Calculated properties

When Mn substituting for Rh at the Σ5 (310)[001] symmetric tilt grain boundary in RhAl with the CsCl structure (one solute atom per 0.84 nm²) is calculated with PBEsol (remark: not checked against measurements), the minimum segregation energy over all sites, relative to a substitutional site in bulk RhAl (negative if bound) is 0.05 eV.

When gas-phase negative ion formation via e⁻ + WH2Cl4 → WHCl4⁻ + H is calculated with ωB97M-V//ωB97X-D3(BJ) (remark: not checked against measurements), the thermochemical threshold at 0 K is -1.36 eV.